Computed values

At the LAK on r2SCAN geometries level, an O atom (neighbours Zn at 1.94 Å (which has 4 O), Zn at 2.04 Å (4 O), In at 2.16 Å (5 O), In at 2.17 Å (6 O); 3.98 Å from the defect) at an O vacancy (charge 0; the missing O was bonded to 1 In, 1 Ga and 1 Zn; nearest metals Zn at 1.6 Å, Ga at 1.9 Å, In at 1.9 Å, Ga at 2.6 Å and Ga at 3.0 Å) in amorphous InGaZnO4 (a-InGaZnO4) (remark: such values missed their lab check; a learned potential made the glass) shows a C_Q(¹⁷O) of -2.79 MHz and an EFG tensor asymmetry of 0.16.